compound, space group, system, theory, effective mass of electrons [mₑ]
ZrSn3S8, -, sheet, WC, 0.34
SrSe2, I4/mmm, -, PBEsol, 0.37